Calculated properties

Compound  Space group  Functional  Average electron effective mass [mₑ]
monoclinic HgPSeS2  C2/m, no. 12  r²SCAN+D4  0.23
Na2CdGeS4  I-4  AM05  0.32
tetragonal NaLiAl2Se4  I-4, no. 82  PBEsol  0.24
Rb2Li3I5  C2/m  PBEsol  0.30
tetragonal CdGa2SnAs4  I-42m, no. 121  HISS  0.06
Na2TlCl3  Immm  PBEsol  0.76
orthorhombic BaMgSe2  Pmmn, no. 59  PBEsol  0.50
cubic Rb2CaCdF6  Fm-3m, no. 225  r²SCAN  0.54